With r²SCAN+rVV10, we obtain for Ti in place of Al at the Al3Sc(111)/2L graphene coincidence interface (Al-site substitution (most open site), one solute atom every 0.87 nm², 3:16 lattice match of surface cells, rotated 30°, graphene under 1.8% and 1.8% strain) (remark: not checked against measurements; an idealized interface, with no sites tried inside the graphene) a segregation energy from a substitutional site in bulk Al3Sc (negative if bound) of 0.11 eV.